Computed values

With r²SCAN with HSE06 band edges, we obtain for a Cu interstitial in AgCuS in Pnma, #62 (in the growth that favours it most) a defect formation energy at the valence band maximum (q = +1) of 0.17 eV, a defect formation energy at the valence band maximum (q = 0) of 1.30 eV and a defect formation energy at the valence band maximum (q = -1) of 2.76 eV.